Computed values

We ran HSE06 (partly with r2SCAN force constants) + T-matrix and Boltzmann transport on Y on Si's site in 3C-SiC (F-43m) (charge +1, 2 unpaired electrons, no free-carrier scattering) (remark: the same calculation in r2SCAN missed its lab check on dopants that give free carriers; the defect's scattering is probably a little low; leaves out scattering by the defect's spin or reorientation; may not be converged in the phonon mesh; from a small supercell, whose images affect the defect strongly) and found that its lattice thermal conductivity κ_L (300 K, 1e17 defects/cm³) is 536 W m-1 K-1, its lattice thermal conductivity κ_L (300 K, 1e18 defects/cm³) is 503 W m-1 K-1, its lattice thermal conductivity at 300 K for a defect concentration of 1 × 10¹⁹ cm⁻³ is 380 W m-1 K-1 and its lattice contribution to the thermal conductivity at 300 K with 1 × 10²⁰ defects per cm³ is 171 W m-1 K-1. We ran r2SCAN + T-matrix and Boltzmann transport on As at the O position in ZnInGaO₄ (indium gallium zinc oxide) (R3m) (ordered structure, O site coordinated by 1 Ga and 3 Zn, neutral charge state, 1 unpaired electron, defect concentration 1×10²⁰ cm⁻³, directionally averaged) (remark: this method missed its lab check; leaves out scattering by the defect's spin or reorientation; the real, disordered material conducts heat much less well) and found that its lattice thermal conductivity κ_L at 300 K for a boundary mean free path of 20 nm is 4.38 W m-1 K-1, its lattice thermal conductivity κ_L at 300 K for a boundary mean free path of 100 nm is 6.45 W m-1 K-1 and its lattice thermal conductivity κ_L at 300 K for a boundary mean free path of 1000 nm is 9.32 W m-1 K-1.